{"compound": "rhombohedral Ga₂AlBAs₄", "space_group": "R3m, rhombohedral", "system": "(112̄0) face, 3.9-Å-thick slab", "method": "r²SCAN+D4", "computed direct gap E_g,dir [eV]": 2.037}
{"compound": "orthorhombic MoSTe", "space_group": "Imm2, orthorhombic", "method": "optB88-vdW", "computed direct gap E_g,dir [eV]": 1.117}
{"compound": "rhombohedral HgGa₄Sb₄Te", "space_group": "R3m, rhombohedral", "system": "(112̄0) face, 4.4-Å-thick slab", "method": "HSE06", "computed direct gap E_g,dir [eV]": 1.922}
{"compound": "monoclinic KScTi₂O₆", "space_group": "C2/c, monoclinic", "system": "(001) face, 8.8-Å-thick slab", "method": "HSE06", "computed direct gap E_g,dir [eV]": 5.043}